{"compound": "monoclinic Ga₆SbAs₅", "space_group": "#8", "method": "optB86b-vdW", "remark": "doubtful: it includes the strain energy of another functional's geometry", "heat of formation [eV per atom]": -0.15}
{"compound": "Hf2NbAs", "space_group": "P4/mmm", "method": "HSE", "heat of formation [eV per atom]": -0.54}
{"compound": "fct FePt", "method": "DFT-LDA", "computed bandgap energy [eV]": 0.00}
{"compound": "trigonal Nb₃MoAl₂C₂", "space_group": "#156", "method": "r²SCAN", "lattice constant a [Å]": 3.088, "unit cell dimension c [Å]": 13.77, "ρ [g/cm^3]": 6.612, "mean nearest-neighbour (NN) spacing [Å]": 2.325}